Q: What does r²SCAN give for a (010)-cut slab of CoCuSi₂ (~12 Å thick, indexed on the ordered crystal's axes)?
A: The work function φ is 3.97 eV.